Computed values

Task: estimate the hybrid DFT (HSE06) result for a manganese interstitial defect in disilicon dinitride oxide [Cmc2₁] (with the pure elements as reservoirs) (remark: a lower state may be missing; a hybrid suits this metal reservoir poorly; not checked against measurements).
Answer: formation energy with the Fermi level at midgap 2.17 eV, favored charge state for the Fermi level at the gap center 2 e, E_f(q = +2, EF = E_VBM) -4.42 eV, E_f(q = +1, EF = E_VBM) -0.90 eV, E_f(q = -1, EF = E_VBM) 8.65 eV and E_f(q = -3, EF = E_VBM) 21.22 eV

Q: What does hybrid DFT (HSE06) give for Mo on Cd's site in zinc-blende CdS [F-43m] (with the pure elements as reservoirs) (remark: a hybrid suits this metal reservoir poorly; not checked against measurements)?
A: The formation energy with the Fermi level at midgap is 1.50 eV, the favored charge state for the Fermi level at the gap center is 2 e, the E_f(q = +2, EF = E_VBM) is -0.61 eV, the E_f(q = +1, EF = E_VBM) is 0.72 eV and the E_f(q = 0, EF = E_VBM) is 2.68 eV.